At the r2SCAN+rVV10 level, a full inhibitor layer of 3-hexyne (bound by hexyne + H* → C6H11*) on amorphous SiO2 with 4.1×10¹⁴ OH/cm² (surface cell area 1.45 nm², 3.4 molecules nm⁻²) (remark: one patch of a glass that a learned potential made; the layer with a gap isn't in its best packing; the slab has a lower form; this layer may not form) shows a largest opening diameter after removal of the most weakly bound molecule of 4.1 angstrom.
At the r2SCAN with a full core hole level, an O atom (neighbours Ga at 1.87 Å (which has 4 O), In at 2.07 Å (5 O), In at 2.13 Å (4 O); 3.26 Å from the defect) at an O vacancy (charge 0; the missing O was bonded to 2 In and 1 Ga; nearest metals In at 1.9 Å, In at 1.9 Å, Ga at 3.0 Å, In at 3.1 Å and Ga at 3.5 Å) in non-crystalline InGaZnO4 (broadening = 1 eV, energy calibrated to expt. ZnO peak) (remark: such values missed their lab check; a learned potential made the glass) shows an O K-edge onset energy (σ = 0.25 Mb) of 531.29 eV, a centre of gravity of the oxygen K-edge X-ray absorption spectrum over 528–548 eV of 538.74 eV, an energy position of peak 1 of 3 in the O K-edge X-ray absorption near-edge structure of 535.4 eV, a position of the 2nd of 3 oxygen K-edge absorption peaks of 539.8 eV and an O K-edge XANES peak position (peak 3 of 3) of 543.2 eV.
At the r2SCAN level, In at the [1-210](10-12) STGB in hcp Ru (tilt axis [1-210], boundary plane (10-12)) (substituted for the most compressed Ru atom, one solute atom per 0.69 nm² of grain boundary) (remark: this method missed its lab check) shows a solute segregation energy, referenced to a substitutional site in bulk Ru (negative values favour segregation) of -0.01 eV.
At the optB88-vdW//r2SCAN+rVV10 level, the reaction [C4H9O3P]H* + Hf(OtBu)4 → [C4H9O3P]Hf(OtBu)3* + tBuOH (Hf(OtBu)4 = tetrakis(tert-butoxo)hafnium) at a full inhibitor layer of butylphosphonic acid (bound by BuPO3H2 + OH* → PC4H10O3* + H2O; 3.3 per nm²), less one molecule per cell, on amorphous HfO2 with 6.7 OH per nm² (1.19 nm² cell) (remark: not checked against measurements; one patch of a glass that a learned potential made) shows a TS energy relative to separated reactants of -0.85 eV.